Calculated properties

formula, space group, case, functional, remark, result
Co(iPr-amd)2 adsorbed on Co/Si-terminated CoSi(100) precovered with 1.9 N(CH3)2 per nm², -, "1.56 nm² cell, iPr-amd: N,N'-diisopropylacetamidinate", rev-vdW-DF2, "this method missed its lab check on clean surfaces; close to its periodic image, so may depend on the cell's size", adsorption energy (negative if bound) -2.82 eV; change in adsorption energy from the clean surface (positive if weaker) 1.53 eV
beta-Si3N4, -, "iron-for-silicon substitution, in its lowest form at each charge", r2SCAN meta-GGA, the spin is unsure; a doubtful electronic state; not checked against measurements, relaxation volume (charge 0) 5.1 Å³
"acetylacetone (enol) adsorbed on fluorinated α-Al2O3(0001), with 5.1 terminal F and 5.1 bridging F per nm²", -, "coverage 0.73 per nm², intact", r²SCAN+rVV10, a bond of the surface opens, deformation energy of the surface 2.10 eV; deformation energy of the adsorbate 0.22 eV; interaction energy of the deformed adsorbate and surface -4.21 eV; nonlocal dispersion term of the adsorption energy -0.49 eV
clean monoclinic WO3(001) surface, -, "ligand transfer O* + CCl4 → O-CCl3* + Cl*, which hands Cl to a top W atom (originally bonded to 5 O), 1.08 nm² cell", r²SCAN+rVV10, -, length of the new Cl-W bond in the product 2.39 Å; length of the new C-O bond in the product 1.34 Å
"H_i defect in amorphous In-W-Zn oxide, cation ratio In:W:Zn = 3:1:2", -, "charge -1, with H bonded to Zn at 1.73 Å, In at 1.76 Å, In at 2.40 Å, and 2.34 Å from the nearest O", r2SCAN meta-GGA, a learned potential made the glass; this method's wavenumbers just missed their lab check, highest harmonic wavenumber of H 1750 cm-1; Bader charge of H -0.42 e
GaAs(111)B-2×2 free of foreign adsorbates, -, "reaction GaCl3(g) → GaCl2* + Cl* (dissociative adsorption) at two atoms of one trimer (bare As and bare As), 1.66 nm² cell", r²SCAN+rVV10, not checked against measurements, adsorption energy before reaction (negative if bound) -0.89 eV; reaction energy (from the separated reactants to the product) -0.35 eV
rutile GeO2, P4_2/mnm, "migration of the silver interstitial, path: the lowest for long-range travel along one line, charge +1", HSE06 hybrid DFT, a rival form or path lies close; not checked against measurements, lowest principal value of the saddle's elastic dipole less the ground state's orientation average (positive if it expands the crystal) -5.0 eV; middle principal value of the saddle's elastic dipole less the ground state's orientation average (positive if it expands the crystal) 1.2 eV; highest principal value of the saddle's elastic dipole less the ground state's orientation average (positive if it expands the crystal) 9.4 eV
NbB2, P6/mmm, "added Li atom, having taken the site of one B, which it pushed off", r2SCAN meta-GGA, -, magnetic moment of Li 0 μB; relaxation volume 14.4 Å³; shortest Li-B distance 1.95 Å
polar orthorhombic (Pca21) Hf0.5Zr0.5O2 with Zn on 3.12% of the cation sites and compensating vacancies on 1.56% of the O sites, -, "(111) film at -2% biaxial strain, one quasi-random Zr16Hf15ZnO63 cell, uniform polarization reversal with oxygen crossing the cation planes, through Pbcm", r²SCAN+rVV10, not checked against measurements, "switching barrier 128.1 meV per formula unit; energy of the reversed state relative to the start, with the dopants left in place 1.2 meV per formula unit; spontaneous polarization (half the charge switched along c) 64.8 μC/cm²; spontaneous polarization (normal to the film) 38.7 μC/cm²"
the aqueous equilibrium [Fe(C10H12N2O8)(H2O)]⁻ ⇌ [Fe(C10H12N2O8)(OH)]²⁻ + H⁺, -, "ligand, in any protonation state: ethylenediaminetetraacetate", LC-ωPBE-D3(BJ)/SMD//B3LYP-D4 with no outer waters and a literature proton hydration energy, the same calculation in ωB97M-V/SMD missed its lab check; the method's mean absolute error on like measurements is 4.1 log units, pKa at 25 °C 14.2
AlN, -, "calcium-for-aluminum substitution neighboring a hafnium-for-aluminum substitution, charge -1, spin 1/2, about C1 symmetry, nucleus: Al with 4 N at 1.81 to 1.90 Å, 3.29 Å from the atom with the most spin", DD-PBE0 on HSE06 geometries, -, quadrupole coupling eQVzz/h of ²⁷Al -4.08 MHz; net spin on the atom (in its Voronoi cell) 0.008 electrons
pristine p(2×2)-reconstructed Ge(100) with buckled dimers, -, "Cl atom (bonded to Ge of the surface) of reacted PCl3 (split into Cl2P (on Ge) and Cl (on Ge)), coverage 0.78 per nm²", r²SCAN ΔSCF on r²SCAN+rVV10 geometries, "its lab check passed, but had no case like this; other products may be lower", "core-level Cl 2p3/2 binding energy (from the vacuum level of the adsorbate-free surface, calibrated to one measured line) 203.10 eV"
amorphous oxide with a metal composition of In:Ga:Zn = 1:2:1, -, "Ga atom (bonded to 4 O; 3.65 Å from the defect) at an O vacancy holding one H (charge -1; as H on metal; the missing O was bonded to 2 In and 1 Ga; nearest metals Zn at 1.6 Å, Ga at 1.7 Å, In at 2.3 Å, In at 2.5 Å and In at 3.7 Å)", HSE06 on r²SCAN geometries, "such values missed their lab check; a learned potential made the glass; metals trap two of the electrons, and in HSE06 such forms are almost never as stable as charge +1", quadrupole coupling C_Q of ⁷¹Ga 10.1 MHz
TiN, Fm-3m, "cleavage along a (100) plane doped with Mo at Ti sites, 2.79 Mo per nm² or 1 per 4 primitive cells of the plane, neutral cell, cut between atomic planes 2.12 Å apart, with Ti and N outermost on both sides", r2SCAN meta-GGA, -, "rigid separation energy (at a rigid opening of 2.2 Å) 3.368 J/m²; rigid separation energy (rigidly separated, far apart) 3.703 J/m²"
gaseous GeCl2(OH)2, -, name: dichlorodihydroxygermane, binary-encounter-Bethe (BEB) theory on G0W0 levels//ωB97X-D3(BJ), this method missed its lab check, peak total electron-impact ionization cross section 13.0 Å²
reaction AlI3* → AlI2* + I* on Al-terminated γ-TiAl(110) precovered with 4.4 N(CH3)2 per nm², -, 1.37 nm² cell, harmonic transition-state theory on optB88-vdW//rev-vdW-DF2, "the same calculation in rev-vdW-DF2 missed its lab check on clean surfaces' barriers; the surface itself rearranges; the layer rearranges into a higher form than its reference, and a lower one may exist; the saddle has no imaginary mode on a rigid slab; may be too fast, as any rise to the separated fragments isn't counted", log10 of the forward rate constant in s⁻¹ (200 °C) -0.4; log10 of the forward rate constant in s⁻¹ (300 °C) 1.8; log10 of the forward rate constant in s⁻¹ (400 °C) 3.3
amorphous oxide with a metal composition of In:Ga:Zn = 4:1:1, -, "O atom (bonded to 2 In and 1 Ga; 2.70 Å from the defect) at an O vacancy with one H 2.5 Å away (charge -1; as H on metal; the missing O was bonded to 4 In; the metals nearest to the vacant site are In at 1.9 Å, In at 2.0 Å, In at 2.0 Å, In at 2.4 Å and In at 3.7 Å)", r2SCAN meta-GGA, "not checked against measurements; a learned potential made the glass; the structure isn't a minimum in HSE06; it may ionize in a larger cell; metals trap two of the electrons, and in HSE06 such forms are almost never as stable as charge +1; includes a lasting rearrangement of the glass; without the cell's charged background, about 0.2 eV higher per unit of positive charge; with the core hole its sign may differ", initial-state O 1s binding-energy shift (relative to its element's mean in the defect-free film) 0.16 eV; initial-state O 1s binding-energy shift (relative to the same atom without the defect) 0.00 eV
single In adatom on uncoated TaC(100), -, -, r²SCAN+rVV10 in VASP, this method missed its lab check on barriers, hopping diffusion barrier in the easiest direction 0.189 eV
OH-covered SiO2 (101) surface (α-cristobalite model) with 4.9 (Si-O)3Si-OH groups per nm², -, "etch step (*O)3Si(OH) + HF(g) + H2O(g) → (*O)3SiF + H2O(g) + H2O(g) (HF replacing OH, with H2O as the proton's relay), 1.63 nm² cell", transition-state theory on RPBE//r²SCAN+rVV10, r2SCAN+rVV10 missed its lab check on barriers; a lower path may exist; this method's largest rise lies between other states, "log10 of the rate constant of crossing the barrier in s⁻¹ (from the adsorbed state, 25 °C) -4.2; log10 of the rate constant of crossing the barrier in s⁻¹ (from the adsorbed state, 250 °C) 3.8; log10 of the rate constant of crossing the barrier in s⁻¹ (from the adsorbed state, 600 °C) 8.1"
"W(CO)6 on unpassivated, bare Pt(111)", -, "coverage 0.94 per nm², intact", r²SCAN+rVV10, "this method missed its lab check; the program warned about an electronic state; at best metastable, as a reacted form is lower in r2SCAN+rVV10", adsorption energy (negative if bound) -2.79 eV
gas-phase dissociation CoCp(NCMe)⁻ → Co(NCMe) + Cp⁻, -, NCMe: acetonitrile, ωB97M-V//ωB97X-D3(BJ), not checked against measurements; the ion may have a lower form; a ground state's spin is unsure; spin-contaminated, dissociation energy at 0 K 2.80 eV
elementary step HCOOH* → HCO* + OH* over Ru(0001) in the presence of 5.9 preadsorbed CO species per nm², -, 1.02 nm² cell, harmonic transition-state theory on optB88-vdW//rev-vdW-DF2, the same calculation in rev-vdW-DF2 missed its lab check on clean surfaces' barriers; any barrier to entering the layer is left out, "log10 of the reaction probability per collision from the gas (300 °C, if the layer doesn't block it) -0.4"
gas-phase silylation Rh(MeCp)(chd) + SiH4 → Rh(SiH3)(chd) + MeCpH, -, "MeCpH: 1-methylcyclopentadiene, chd: 1,3-cyclohexadiene", ωB97M-V//ωB97X-D3(BJ), -, Eckart tunneling factor at the highest transition state (100 °C) 1; Eckart tunneling factor at the highest transition state (200 °C) 1; Eckart tunneling factor at the highest transition state (300 °C) 1; Eckart tunneling factor at the highest transition state (400 °C) 1
Si2H6 adsorbed on Si/Ti-terminated Ti5Si3(0001), -, -, rev-vdW-DF2, this method missed its lab check; the program warned about an electronic state, adsorption energy (negative if bound) -2.52 eV; formation energy (against SiH4(g) and H2(g)) -2.41 eV
GaN, -, "beryllium-for-gallium substitution neighboring a sulfur-for-nitrogen substitution, charge 0, atom: Be with 3 N at 1.75 to 1.76 Å and 1 S at 2.14 Å, part of the defect", PBEsol ΔSCF on r²SCAN geometries, "such values missed their lab check, which had only other elements", core-level Be 1s binding-energy shift (relative to Be on Ga's site at charge -1) 0.43 eV
A-type La2O3, -, "fluorine-for-oxygen substitution neighboring a nitrogen-for-oxygen substitution, charge -1, spin 1/2, on the O site with 6 La at a mean 2.73 Å and the O site with 4 La at a mean 2.39 Å, about Cs symmetry, nucleus: La with 7 O at 2.36 to 2.90 Å, with the most spin, mean of 2 alike", HSE06 hybrid DFT, "hardly checked against measurements for such a metal; this charge is never the stable one; the defect's images may have set the spin's place; the orbital term is left out, and may be large; the isotropic part lacks core polarization", isotropic ¹³⁹La hyperfine coupling a 1.66 MHz; axial ¹³⁹La hyperfine coupling b (A∥ = a + 2b) 5.98 MHz
hydroxylated (-111)-oriented monoclinic HfO2 surface with 2.3 × 10¹⁴ terminal and 2.3 × 10¹⁴ bridging OH per cm², -, "band of the Mo-Cl stretch of Cl bonded to Mo (mixed with the Hf-O stretch of O bonded to Hf and Mo; one mode per cell) at the reacting site before the step O-MoO2Cl* + H2O → O-MoO2(OH)* + HCl (earlier: MoO2Cl2 binds at O-H and loses Cl as HCl), 1.3 nm² cell", rev-vdW-DF2, -, mean length of the stretching bonds 2.274 Å
"oxidation in aqueous solution of the Si-Si bond in SiF-Si at a corner atom of a ten-silicon-atom cage capped with H, mimicking a (111) face, by H2O2 together with NH3", -, "3 further explicit waters, etchant at 1 mol/L, its parts already together, multistep oxidation", LC-ωPBE-D3(BJ)/SMD//B3LYP-D4, this method missed its lab check; the change with temperature is unreliable, "log10 of the Eyring rate per bond in s⁻¹ (80 °C, 1 mol/L of preassociated etchant) 3.1"
the transition state of the gas-phase reaction Hf(CH3O)3Cp + Si(OH)3(Si(OH)3) → Hf(Si(OH)3)(CH3O)2Cp + Si(OH)3(OCH3), -, "singlet path, step 1 of 2; second reactant: a molecular model of an oxygen vacancy, which is an Si-Si bond; surface modeled: silica", ωB97X-D3(BJ), "another of the model's groups binds in the highest saddle, which may lie too low", Si-O distance (bond that the reaction forms) 1.69 Å; Si-O Mayer bond order (bond that the reaction forms) 0.90
"Si(SiH3)3-H + F⁻ (aqueous Si-H cleavage, Si cluster model)", -, "4 further explicit waters, etchant at 1 mol/L, an alternative to the lowest path found, direct path with no adduct", ωB97M-V/C-PCM//B3LYP-D4, this method missed its lab check, Gibbs energy barrier at 25 °C (largest rise from the reactants or any minimum reached first) 139.9 kJ/mol
polar orthorhombic (Pca21) HfO2 with Y on 12.5% of the cation sites and compensating vacancies on 3.12% of the O sites, -, "(001) film at 0% biaxial strain, one quasi-random Hf28Y4O62 cell, uniform polarization reversal through the tetragonal structure", HSE06 on r²SCAN+rVV10 geometries, not checked against measurements; the tetragonal structure is distorted, switching barrier 37.2 meV per formula unit
antiferrodistortive SrTiO3, -, "technetium-for-titanium substitution, net spin 0 μB at charge +3 and 1 μB at charge +2", DD-r²SCAN, depends on the cell's size; may include a distortion of the host itself; such values missed their lab check, vertical emission energy if radiative (electron capture at charge +3) 1.57 eV; vertical photoionization energy (electron release from charge +2) 3.34 eV; vertical emission energy if radiative (hole capture at charge +2) 0.41 eV; vertical photoionization energy (hole release from charge +3) 2.18 eV